Formula	Space group	Functional	μ_n at 600 K from AMSET [cm²/(V s)]	n-type PF_max at 600 K calculated with AMSET [μW/(cm K²)]	S (AMSET, n_e = 10¹⁹ cm⁻³, T = 600 K) [μV K⁻¹]	Maximum figure of merit zT under electron doping at 600 K using an assumed lattice thermal conductivity	AMSET-calculated n-type mobility at 600 K along the axis with the second-highest mobility [cm²/(V s)]	Polar optical phonon scattering rate of electrons in the pure crystal at 600 K [per ps]
chalcopyrite MgSiAs2	I-42d	AMSET without the carriers' screening of phonons (r2SCAN's bands fitted to HSE06's, with spin-orbit coupling)	115	19.3	-262	0.47	118	39.6